InTaS2Se2 (Pm), sheet, 1 layer by HSE (remark: doubtful) → electron affinity 5.23 eV
BiInAsSb (R3m), neutral As-on-Bi antisite, 28-atom cell by GGA-PBEsol → DOS near EF (about ±0.4 eV) 0.544 states/eV per atom
ordered Hg0.5Zn0.5S (R3m) by LAK → calculated energy gap 1.10 eV
ordered AlAs0.5Sb0.5 (R3m), (11-20)-oriented surface, 18.7 Å film by revTPSS → ionization energy 4.91 eV
Al5Cu (P-3m1), point defect V_Cu^{0}, 48-atom cell by LDA → DOS near EF (about ±0.4 eV) 0.375 states/eV per atom
B1 NZr, (001)-oriented surface, 13.8 Å film by GGA-PBE → γ_surf 1.37 J/m2
InGaAlAs3 (P3m1), (11-20) surface, 6.2 Å film by HSEsol → calculated energy gap 0.87 eV
ErP (Fm-3m) by r²SCAN (remark: not the ground state) → magnetic moment per atom 1.49 μB per atom